Calculated properties

crystal, space group, theory, result
Fr6ICl5, C2/m, r2SCAN+rVV10, V/N 46.5 Å3/atom
Sc2PdAu, Fm-3m, DFT (r2SCAN), mean atoms-in-molecules (AIM) basin volume for Sc 10.9 Å³; mean atoms-in-molecules (AIM) basin volume for Pd 24.9 Å³; mean atoms-in-molecules (AIM) basin volume for Au 27.8 Å³
Nb5O12F, Pmma, r2SCAN shifted to the HSE06 gap, na(589 nm) 2.32; RI at 589 nm (along b) 2.74; refractive index for 589 nm light polarised parallel to the c-axis 2.24
NaP4N7, C2/c, r2SCAN + spin-orbit coupling, valence-band spin-splitting energy 0.00 meV; valence-band spin-splitting coefficient α 0.00 eV Å; CB spin splitting 0.00 meV; CB spin-splitting coefficient α 0.00 eV Å
La2PdPtAl2, Pmc2_1, DFT (r2SCAN), mean atoms-in-molecules (AIM) basin volume for La 22.1 Å³; mean atoms-in-molecules (AIM) basin volume for Pd 28.2 Å³; mean atoms-in-molecules (AIM) basin volume for Pt 32.7 Å³; mean atoms-in-molecules (AIM) basin volume for Al 13.1 Å³
LaMoN3, P21/m, DFT (r2SCAN), effective mass of electrons 1.20 m0
Cu4Au5Ga, P4/mmm, DFT (r2SCAN), ρλ along the worst axis 10.4 ×10⁻¹⁶ Ω m²
ZrAuSn2, P4/mmm, DFT (r2SCAN), Fermi-level density of states g(EF) in the presence of SOC 0.48 per eV per atom
YScRuPt, P4mm, DFT (r2SCAN), "unscreened plasma frequency 3.96 eV; vF,rms 6.64 ×10⁵ m/s; interconnect figure of merit ρλ 22.6 ×10⁻¹⁶ Ω m²; ħω_p,min 3.27 eV; plasma frequency along the direction where it is highest 5.05 eV; ρλ product along the best axis 15.7 ×10⁻¹⁶ Ω m²"
NbNi6Zn, P4/mmm, DFT (r2SCAN), imaginary part of the interband dielectric function at 3 eV 18; imaginary part of the interband dielectric function at 5 eV 7.3
Ca2Mg3Ir2Ga, Cm, DFT (r2SCAN), ρλ along the worst axis 29.0 ×10⁻¹⁶ Ω m²
CrMoO4, I41md, r2SCAN+U, onset of opposite-spin states below the top of the valence band 1.20 eV; energy of the other spin channel's band edge above the conduction band minimum 0.85 eV
MnV2SbO8, Cmmm, r2SCAN+U, number of 5p electrons per antimony atom in filled states 1.0; barycentre of the filled part of the Sb 5p band referenced to the valence band edge Ev -6.29 eV; number of 2p electrons per oxygen atom in filled states 5.0; barycentre of the filled part of the O 2p band referenced to the valence band edge Ev -4.00 eV
Sr2Sn2N, P2_1/m, r2SCAN+rVV10, "CIELAB lightness 68; CIELAB a* (+ red, − green) 1; CIELAB b* -3; C* (CIELAB color) 4"
CaMoO4, I4_1/amd, r2SCAN shifted to the HSE06 gap, "absorption threshold for vertical transitions at α = 1 μm⁻¹ 5.44 eV; theoretical absorption onset relative to the band gap 0.16 eV; absorption threshold for vertical transitions at α = 10 μm⁻¹ 5.85 eV; linear absorption coefficient (direct transitions, 589 nm) 0.00 per μm; ideal solar cell efficiency for a 0.5 μm thick absorber with direct absorption only 0.0 %"
SrPd12, I4/mmm, DFT (r2SCAN), free-carrier plasma energy without interband screening 3.36 eV; minimum Drude plasma frequency over polarization directions 3.06 eV; energy of the lowest plasmon mode 7.91 eV; LSPR quality factor −ε′/ε″ (λ = 633 nm) 0.42; absorptance averaged over the solar spectrum in the opaque limit 33 %; light transmittance τv of a 10 nm layer 23 %